Simulation summary

Formula, System, Method, Strain energy per atom [meV atom⁻¹], Mean biaxial stress (tension positive) [GPa]
quartz-type germanium(IV) oxide, "biaxially strained by +2.4% in the (0001) plane, cell otherwise fixed", LDA, 3.097, 1.823